Sb5AlN3P3 (space group No. 156) by sX-LDA (remark: doubtful: the gap is so narrow that the bands may be crossed or inverted) => theoretical smallest valence-to-conduction band gap at the same k-point 0.577 eV
NaAu3ZrSe4 (space group No. 215) by r2SCAN meta-GGA => theoretical smallest valence-to-conduction band gap at the same k-point 0.541 eV
CsPdH3 (space group No. 194) by r2SCAN meta-GGA (remark: without LO-TO splitting) => ω_max(Γ) 1442 cm⁻¹
AgCu2AsTe4 (space group I-42m) by GGA-PBEsol => mean density of states in a window of roughly ±0.2 eV centred on EF 0.307 states/eV per atom, G_VRH 17.67 GPa, VRH Young's modulus 48.01 GPa, elastic stiffness coefficient c11 72.46 GPa, elastic stiffness coefficient c12 51.61 GPa, elastic stiffness coefficient c13 48.31 GPa
In3Ga2B2N7 (space group No. 160) by GGA-PBEsol (remark: doubtful: the gap is so narrow that the bands may be crossed or inverted) => theoretical energy gap 0.0 eV
AgAlGeO4 (space group No. 82) by MACE-MPA-0 (machine-learned potential) => mean atomic volume 15 Å³/atom
CrAsSiO (space group No. 129) by DFT-LDA => net magnetic moment μ 0.0 μB/atom
YInSe2 (space group R-3m) by DFT-LDA => mean atomic volume 26 Å³/atom
TlSbTe2 (space group No. 160) by HISS => theoretical smallest valence-to-conduction band gap at the same k-point 0.714 eV
BeCd3Te2Se2 (space group No. 35) by PBEsol+D3(BJ) => E_form -0.4 eV/atom
CuAlSe2 (space group P42/m) by DFT-LDA => E_form -0.4 eV/atom
NaRa2O6Cl (space group No. 225) by GGA-PBEsol (remark: doubtful) => directional harmonic mean hole mass ⟨1/mh*⟩⁻¹ 3.039 mₑ